Simulation summary

Within DFT-PBEsol, the zinc phosphide ZnP₄ (P4₁2₁2) is found to have a conduction-band effective mass of 0.54 m_0. Within optB88-vdW, pyrite-type IrS₂ (remark: doubtful: it includes the strain energy of another functional's geometry) is found to have a relative energy E_rel (reference: Pnma structure) of 98.50 meV atom⁻¹. Within PBE0@PBE, a 2D sheet of tungsten sulfide WS₂ is found to have a theoretical min. direct gap of 3.131 eV. Within optB88-vdW, TaMo intermetallic (Cmmm) (-0.8% biaxial strain in the (001) plane) is found to have a V/N of 16.7 Å³/atom.